Simulation summary

According to r2SCAN+U, MgGa2VO6 [P1, no. 1] has a rigidity modulus of 92.0 GPa, an E of 239 GPa, a Poisson's ratio of 0.30, a mass per unit volume of 5.25 g/cm³, a B of 198 GPa and an elastic anisotropy index Aᵁ of 0.36. At the r2SCAN level, Sc3NbRu4 [I4/mmm, no. 139] shows a rigidity modulus of 84.7 GPa, an E of 219 GPa, a Poisson's ratio of 0.30, a mass per unit volume of 8.16 g/cm³, a B of 179 GPa and an elastic anisotropy index Aᵁ of 0.38. According to r2SCAN+rVV10, CuTa2F12 [P-1, no. 2] has a rigidity modulus of 15.9 GPa, an E of 39.4 GPa, a Poisson's ratio of 0.24, a mass per unit volume of 5.54 g/cm³, a B of 24.2 GPa and an elastic anisotropy index Aᵁ of 0.94. At the r2SCAN+rVV10 level, CdSb6S8I4 [P-1, no. 2] shows a rigidity modulus of 10.5 GPa, an E of 27.1 GPa, a Poisson's ratio of 0.29, a mass per unit volume of 4.89 g/cm³, a B of 21.0 GPa and an elastic anisotropy index Aᵁ of 0.93. In experiments on CdSb6S8I4 (triclinic), the density is 4.86 g/cm³ (calculated from X-ray cell). At the r2SCAN level, BaCa2LaRh [P4/mmm, no. 123] shows a rigidity modulus of 14.8 GPa, an E of 37.4 GPa, a Poisson's ratio of 0.27, a mass per unit volume of 4.02 g/cm³, a B of 24.7 GPa and an elastic anisotropy index Aᵁ of 0.60. At the r2SCAN level, CaSnWO6 [P-31c, no. 163] shows a rigidity modulus of 50.0 GPa, an E of 130 GPa, a Poisson's ratio of 0.30, a mass per unit volume of 6.07 g/cm³, a B of 92.7 GPa and an elastic anisotropy index Aᵁ of 0.94. At the r2SCAN+rVV10 level, C2H4AgN3S2 [P2_1/c, no. 14] shows a rigidity modulus of 6.6 GPa, an E of 17.8 GPa, a Poisson's ratio of 0.35, a mass per unit volume of 2.67 g/cm³, a B of 18.3 GPa and an elastic anisotropy index Aᵁ of 6.2. At the r2SCAN level, langasite-type La3Zn3SbSi2O14 shows a rigidity modulus of 41.4 GPa, an E of 111 GPa, a Poisson's ratio of 0.35, a mass per unit volume of 5.51 g/cm³, a B of 118 GPa and an elastic anisotropy index Aᵁ of 0.22. At the r2SCAN+rVV10 level, C24H22N4O6 [P-1, no. 2] shows a rigidity modulus of 7.3 GPa, an E of 19.1 GPa, a Poisson's ratio of 0.31, a mass per unit volume of 1.53 g/cm³, a B of 12.8 GPa and an elastic anisotropy index Aᵁ of 6.0. At the r2SCAN level, Mg3Co3Si8 [F-43m, no. 216] shows a rigidity modulus of 70.3 GPa, an E of 178 GPa, a Poisson's ratio of 0.26, a mass per unit volume of 3.92 g/cm³, a B of 125 GPa and an elastic anisotropy index Aᵁ of 0.11. According to r2SCAN, Co3NiSi4 [R3, no. 146] has a rigidity modulus of 119 GPa, an E of 307 GPa, a Poisson's ratio of 0.29, a mass per unit volume of 6.79 g/cm³, a B of 238 GPa and an elastic anisotropy index Aᵁ of 0.03. According to r2SCAN+rVV10, Bi2AlTe2BrCl4 [C2/c, no. 15] has a rigidity modulus of 11.9 GPa, an E of 30.2 GPa, a Poisson's ratio of 0.27, a mass per unit volume of 5.13 g/cm³, a B of 21.8 GPa and an elastic anisotropy index Aᵁ of 1.4.